Simulation summary

| compound | functional | remark | result |
|---|---|---|---|
| gas-phase reaction WF(OH)5 → W(OH)5 + F | ωB97M-V//PBE0-D3(BJ) | - | DH_298 (bond dissociation enthalpy) 423.6 kJ mol⁻¹; ΔGr at 298 K and 1 bar 379 kJ mol⁻¹; ΔGr at 500 K and 1 bar 350 kJ mol⁻¹; ΔGr at 700 K and 1 bar 321 kJ mol⁻¹ |
| the gas-phase reaction AlMe2(OPh) → AlMe2 + OPh | r2SCAN-D4//PBE0-D3(BJ) | not checked against measurements | DH_298 (bond dissociation enthalpy) 401.9 kJ mol⁻¹ |
| gas-phase reaction B(NMe2)(OiPr)2 → B(NMe2)(OiPr) + OiPr | CCSD(T)//PBE0-D3(BJ) | not checked against measurements | DH_298 (bond dissociation enthalpy) 540.3 kJ mol⁻¹ |
| the gas-phase reaction AlMe3(NMe3) → AlMe3 + NMe3 | PBE0-D3(BJ) | this method missed its lab check | DH_298 (bond dissociation enthalpy) 112.6 kJ mol⁻¹; ΔrS(298 K, 1 bar) 179 J/(mol K) |